Computed values

## ZnAs₂Te [R3m]
r2SCAN+D3(BJ) results
computed band gap E_g: 0.49 eV